Calculated properties

## non-crystalline In-Ga oxide of metal composition In:Ga = 1:5, O atom (bonded to 3 Ga; 2.97 Å from the defect) at interstitial H (charge -1; as a hydroxyl; nearest metals Ga at 2.2 Å, In at 2.6 Å, Ga at 2.8 Å, Ga at 2.8 Å and Ga at 3.1 Å)
LAK on r2SCAN geometries results
remark: such values missed their lab check; a learned potential made the glass; metals trap two of the electrons, and in HSE06 such forms are almost never as stable as charge +1; includes a lasting rearrangement of the glass
quadrupole coupling C_Q of ¹⁷O: 5.33 MHz

## amorphous form of Ga₂O₃, O atom (bonded to 3 Ga; to 2 Ga without the defect; 3.14 Å from the defect) at an O vacancy (charge 0; the missing O was bonded to 3 Ga; nearest metals Ga at 1.4 Å, Ga at 1.7 Å, Ga at 2.3 Å, Ga at 3.0 Å and Ga at 3.6 Å)
r²SCAN results
remark: such values missed their lab check; a learned potential made the glass
quadrupole coupling C_Q of ¹⁷O: 4.88 MHz
field-gradient asymmetry η: 0.84

## non-crystalline In-Ga oxide of metal composition In:Ga = 1:1, O atom (neighbours Ga at 1.87 Å (which has 4 O), In at 2.00 Å (4 O), In at 2.25 Å (5 O); 2.16 Å from the defect) at an O vacancy (charge +2; the missing O was bonded to 3 In and 1 Ga; nearest metals In at 2.3 Å, Ga at 2.4 Å, In at 2.6 Å, In at 2.8 Å and In at 3.8 Å)
r²SCAN results
remark: such values missed their lab check; a learned potential made the glass
quadrupole coupling C_Q of ¹⁷O: 6.94 MHz
field-gradient asymmetry η: 0.28

## non-crystalline In-Ga oxide of metal composition In:Ga = 1:2, O atom (bonded to 3 Ga; 3.19 Å from the defect) at an O vacancy holding one H (charge -1; as H on metal; the missing O was bonded to 1 In and 2 Ga; nearest metals Ga at 1.8 Å, In at 2.1 Å, Ga at 2.4 Å, In at 3.0 Å and Ga at 3.6 Å)
HSE06 on r2SCAN geometries results
remark: such values missed their lab check; a learned potential made the glass; it may ionize in a larger cell; metals trap two of the electrons, and in HSE06 such forms are almost never as stable as charge +1
quadrupole coupling C_Q of ¹⁷O: 6.21 MHz

## amorphous oxide with a metal composition of In:Ga:Zn = 2:3:1, O atom (bonded to 1 In, 2 Ga and 1 Zn at 1.88 to 2.27 Å), quenched sample no. 8, free of defects
r²SCAN results
remark: such values missed their lab check; a learned potential made the glass
quadrupole coupling C_Q of ¹⁷O: 4.19 MHz
field-gradient asymmetry η: 0.68

## amorphous oxide with a metal composition of In:Ga:Zn = 1:1:4, O atom (bonded to 2 In and 2 Zn; 3.77 Å from the defect) at an O vacancy (charge +2; the missing O was bonded to 1 In and 3 Zn; nearest metals Zn at 1.8 Å, Zn at 2.0 Å, Zn at 2.2 Å, In at 2.4 Å and Ga at 3.5 Å)
HSE06 on r2SCAN geometries results
remark: such values missed their lab check; a learned potential made the glass
quadrupole coupling C_Q of ¹⁷O: 2.76 MHz

## amorphous oxide with a metal composition of In:Ga:Zn = 1:1:2, O atom (bonded to 1 In, 1 Ga and 1 Zn; 2.99 Å from the defect) at an O vacancy holding two H (charge +2; as one H on metal and a hydroxyl; the missing O was bonded to 1 In, 1 Ga and 2 Zn; nearest metals Zn at 2.0 Å, Zn at 2.0 Å, In at 2.2 Å, Ga at 2.4 Å and Zn at 3.4 Å)
HSE06 on r2SCAN geometries results
remark: such values missed their lab check; a learned potential made the glass
quadrupole coupling C_Q of ¹⁷O: 6.11 MHz

## non-crystalline Ga-Zn oxide of metal composition Ga:Zn = 2:1, O atom (bonded to 2 Ga and 1 Zn; 3.13 Å from the defect) (the lower in coupling of 2 such) at an O vacancy holding two H (charge +2; as one H on metal and a hydroxyl; the missing O was bonded to 2 Ga and 2 Zn; nearest metals Ga at 1.9 Å, Zn at 1.9 Å, Ga at 2.4 Å, Zn at 2.5 Å and Zn at 3.3 Å)
LAK on r2SCAN geometries results
remark: such values missed their lab check; a learned potential made the glass
quadrupole coupling C_Q of ¹⁷O: 4.37 MHz

## non-crystalline In-Zn oxide of metal composition In:Zn = 1:1, O atom (bonded to 1 In and 3 Zn at 1.93 to 2.29 Å), quenched sample no. 5, free of defects
HSE06 on r2SCAN geometries results
remark: such values missed their lab check; a learned potential made the glass
quadrupole coupling C_Q of ¹⁷O: -2.77 MHz

## amorphous oxide with a metal composition of In:Ga:Zn = 10:1:1, O atom (bonded to 4 In; 3.06 Å from the defect) at an O vacancy (charge 0; the missing O was bonded to 3 In and 1 Ga; nearest metals Ga at 1.7 Å, In at 1.9 Å, In at 2.4 Å, In at 2.9 Å and In at 3.5 Å)
LAK on r2SCAN geometries results
remark: such values missed their lab check; a learned potential made the glass
quadrupole coupling C_Q of ¹⁷O: 1.87 MHz

## non-crystalline Ga-Zn oxide of metal composition Ga:Zn = 1:1, O atom (bonded to 2 Ga and 1 Zn; 2.81 Å from the defect) at interstitial H (charge -1; as H on metal; nearest metals Zn at 1.6 Å, Zn at 1.8 Å, Ga at 3.1 Å, Ga at 3.2 Å and Zn at 3.3 Å)
HSE06 on r2SCAN geometries results
remark: such values missed their lab check; a learned potential made the glass; usually not the lowest form at this charge
quadrupole coupling C_Q of ¹⁷O: 6.10 MHz

## non-crystalline In-Ga oxide of metal composition In:Ga = 2:1, O atom (bonded to 4 In at 2.15 to 2.34 Å), quenched sample no. 7, free of defects
r²SCAN results
remark: such values missed their lab check; a learned potential made the glass
quadrupole coupling C_Q of ¹⁷O: 1.58 MHz
field-gradient asymmetry η: 0.16